DFT results

A Ga atom (bonded to 4 O; 2.32 Å from the defect) at an O vacancy (charge +2; the missing O was bonded to 1 In and 2 Ga; nearest metals In at 2.0 Å, Ga at 2.3 Å, Ga at 2.5 Å, Ga at 3.5 Å and Ga at 3.7 Å) in amorphous oxide with a metal composition of In:Ga:Zn = 2:3:1 was studied in DFT-r2SCAN (remark: not checked against measurements; a learned potential made the glass; includes a lasting rearrangement of the glass; without the cell's charged background, about 0.2 eV higher per unit of positive charge; with the core hole its sign may differ), where its initial-state Ga 1s binding-energy shift (relative to its element's mean in the defect-free film) equals -0.20 eV and its initial-state Ga 1s binding-energy shift (relative to the same atom without the defect) equals 0.01 eV.